Calculated properties

We ran r²SCAN+U on YCrO4 (yttrium chromate(V)) [I41/amd] and found that its density is 4.31 g/cm³ and its energy above competing phases is -28 meV/atom.

When MnCuP [Pnma] is calculated with HSE06, the band gap by HSE06 is 0.50 eV.